Computed values

compound; symmetry; functional; remark; energy difference ΔE with respect to the P63/m phase [meV/atom]
gamma-Si3N4; Fd-3m; PBEsol; doubtful: it includes the strain energy of another functional's geometry; 78.93